ωB97X-D3(BJ) run on gaseous WO2⁺, doublet, cation of: tungsten dioxide finished: Hirshfeld charge on the W atom = 1.32 e, Hirshfeld charge on each O atom = -0.16 e, Hirshfeld spin population on the W atom = 1.03, Hirshfeld spin population on each O atom = -0.02
DFT (r2SCAN) run on ZnO (P63mc), inversion domain boundary of the type IDB* on (10-10), repeated every 31 Å (remark: not checked against measurements; a shift away from the gap comes only from the repetition) finished: computed band gap narrowing = 0.011 eV, valence band edge relative to the perfect crystal's = 0.023 eV, conduction band edge relative to the perfect crystal's = 0.012 eV